Compound  Space group  System  Functional  Magnetic moment per atom [μB/atom]
Fe$_{3}$Co$_{2}$Pd  P4/mmm  -  DFT (PBEsol)  2.0
MgZr3Co2  P4/mmm  (110) surface, 8.6 Å film  DFT-LDA  0.0